DFT results

Formula  System  Method  Remark  ⁷⁵As hyperfine principal component A1 (ordered by increasing magnitude) [MHz]  Arsenic-75 hyperfine tensor eigenvalue with the middle absolute value [MHz]  Arsenic-75 hyperfine tensor eigenvalue with the largest absolute value [MHz]
ZB gallium arsenide  Te_{As}-O_{As} pair, charge +1, spin 1/2, about C1 symmetry, nucleus: As with 4 Ga at 2.44 to 2.46 Å, 2.46 Å from the atom with the most spin  HSE06 hybrid DFT  this charge is never the stable one; the isotropic part lacks core polarization; in a test radical the isotropic part was over 25% off the all-electron value  67.4  71.7  114